Simulation summary

Q: What does ωB97M-V/SMD//B3LYP-D4 give for the aqueous oxidation of the Ge-Si bond of GeF3-SiH3 (a cluster model of SiGe) by H2O2 (3 further explicit waters, etchant at 1 mol/L, multistep oxidation) (remark: this method missed its lab check; another path, with a much lower barrier, may be taken instead; ωB97M-V's barriers for Ge and SiGe are far above those from measured etch rates)?
A: The Δ‡G at 25 °C (greatest increase from the reactants or any preceding local minimum) is 67.0 kJ/mol and the log10(k_Eyring/s⁻¹) per bond at 25 °C with 1 mol/L etchant is 1.1.

Q: What does r2SCAN-D4/SMD//B3LYP-D4 give for the aqueous SiF₃-OSi(OSiH₃)₃ + HF + H₃O⁺ reaction (Si–O cleavage, SiO₂ cluster model) (3 more waters included explicitly, 1 mol dm⁻³ etchant with its components already associated, proceeds associatively, not by the lowest path found) (remark: this method missed its lab check)?
A: The Δ‡G at 25 °C (greatest increase from the reactants or any preceding local minimum) is 46.5 kJ/mol.

Task: estimate the ωB97M-V/C-PCM//B3LYP-D4 result for the oxidative attack of H₂O₂ on the Si–Si bond of Si(OH)₃–SiH₃ (a cluster representing silicon) in water (4 extra explicit H2O, [etchant] = 1 M, multistep oxidation pathway) (remark: this method missed its lab check).
Answer: Δ‡G at 25 °C (greatest increase from the reactants or any preceding local minimum) 98.3 kJ/mol and log10(k_Eyring/s⁻¹) per bond at 25 °C with 1 mol/L etchant -4.4

Task: estimate the ωB97M-V/C-PCM//B3LYP-D4 result for the aqueous cleavage of the Si-O bond of Si(OH)3-OH by H2O2 (keeping its O-O bond) (3 additional explicit water molecules, 1 M etchant, associative mechanism) (remark: this method missed its lab check).
Answer: Δ‡G at 25 °C (greatest increase from the reactants or any preceding local minimum) 78.2 kJ/mol and log10(k_Eyring/s⁻¹) per bond at 25 °C with 1 mol/L etchant -0.9

Q: What does PBE0-D3(BJ)/SMD//B3LYP-D4 give for the aqueous cleavage of the Ga-O bond of Ga(OH)2(H2O)-OGa(OH)2(H2O) (a cluster model of Ga2O3) by H2O2 (keeping its O-O bond) (3 further explicit waters, etchant at 1 mol/L, a path on which the metal first binds the new group) (remark: this method missed its lab check; the metal has fewer neighbors than in many solids, so may react far more easily than its film; the metal may hold too few waters; ωB97M-V's barriers on metals are below measured ones; forms with a further bridge, which can be much lower, were left out)?
A: The Δ‡G at 25 °C (greatest increase from the reactants or any preceding local minimum) is 41.3 kJ/mol and the log10(k_Eyring/s⁻¹) per bond at 25 °C with 1 mol/L etchant is 5.6.

Q: What does ωB97M-V/SMD//B3LYP-D4 give for the aqueous cleavage of the Si-C bond of SiF-CH2 at a corner of the cage Si4(CH2)6, whose other corners bear H (a cluster model of SiC) by acid hydrolysis with H3O⁺ (microsolvated by 3 additional H2O, c(etchant) = 1 mol/L, direct path without an adduct) (remark: this method missed its lab check; probably too high, as the hydronium must stay beside the bond)?
A: The Δ‡G at 25 °C (greatest increase from the reactants or any preceding local minimum) is 179.0 kJ/mol, the log10(k_Eyring/s⁻¹) per bond at 25 °C with 1 mol/L etchant is -18.6 and the base-10 logarithm of the second-order rate constant per bond in L/(mol·s) from the Eyring equation at 25 °C and infinite dilution is -18.6.

Q: What does DLPNO-CCSD(T)/CBS//B3LYP-D4 plus ωB97M-V/SMD solvation give for the wet-etch reaction in which aqueous F⁻ breaks the Si-Si bond of silicon modeled as a SiH(SiH₃)₂-SiH₃ cluster (microsolvated by 3 additional H2O, c(etchant) = 1 mol/L, direct path without an adduct) (remark: this method missed its lab check)?
A: The Δ‡G at 25 °C (greatest increase from the reactants or any preceding local minimum) is 128.5 kJ/mol and the log10(k_Eyring/s⁻¹) per bond at 25 °C with 1 mol/L etchant is -9.7.

Task: estimate the DLPNO-CCSD(T)/CBS//B3LYP-D4 plus ωB97M-V/SMD solvation result for the aqueous cleavage of the Si-Cl bond of SiCl2(OH)-Cl by F⁻ (3 further explicit waters, etchant at 1 mol/L, associative path) (remark: this method missed its lab check).
Answer: Δ‡G at 25 °C (greatest increase from the reactants or any preceding local minimum) 39.8 kJ/mol and log10(k_Eyring/s⁻¹) per bond at 25 °C with 1 mol/L etchant 5.8

Q: What does LC-ωPBE-D3(BJ)/SMD//B3LYP-D4 give for the aqueous cleavage of the Ge-O bond of Ge(OH)3-OSiH3 (a cluster model of SiGe's oxide) by two HF (3 extra explicit H2O, [preassociated etchant] = 1 M, associative mechanism) (remark: this method missed its lab check)?
A: The Δ‡G at 25 °C (greatest increase from the reactants or any preceding local minimum) is 51.9 kJ/mol and the log10(k_Eyring/s⁻¹) per bond at 25 °C with 1 mol/L pre-associated etchant is 3.7.

Q: What does ωB97M-V/C-PCM//B3LYP-D4 give for the aqueous etch step in which H2O cleaves the Si-Si bond of Si(GeH₃)(SiH₃)(OH)-SiH₃ (cluster model of SiGe) (associative mechanism in pure water, 3 extra explicit H2O, alternative to the lowest-energy path found) (remark: this method missed its lab check)?
A: The Δ‡G at 25 °C (greatest increase from the reactants or any preceding local minimum) is 119.4 kJ/mol.

Q: What does PBE0-D3(BJ)/SMD//B3LYP-D4 give for HF-mediated In–O bond scission in the In₂O₃ model cluster In(OH)₂(H₂O)-OIn(OH)₂(H₂O) in water (microsolvated by 3 additional H2O, etchant at 1 M, associative route (new group binds the metal first), not the lowest identified) (remark: this method missed its lab check; the metal has fewer neighbors than in many solids, so may react far more easily than its film; the metal may hold too few waters; ωB97M-V's barriers on metals are below measured ones; forms with a further bridge, which can be much lower, were left out)?
A: The Δ‡G at 25 °C (greatest increase from the reactants or any preceding local minimum) is 49.8 kJ/mol.

Q: What does PBE0-D3(BJ)/SMD//B3LYP-D4 give for NH₃-mediated Ti–O bond scission in the TiO₂ model cluster Ti(OH)₃-OTi(OH)₃ in water (3 additional explicit H₂O, etchant at 1 mol L⁻¹, path starting with binding of the new group at the metal center) (remark: this method missed its lab check; the metal has fewer neighbors than in many solids, so may react far more easily than its film; the metal may hold too few waters; ωB97M-V's barriers on metals are below measured ones; forms with a further bridge, which can be much lower, were left out)?
A: The Δ‡G at 25 °C (greatest increase from the reactants or any preceding local minimum) is 67.7 kJ/mol and the log10(k_Eyring/s⁻¹) per bond at 25 °C with 1 mol/L etchant is 0.9.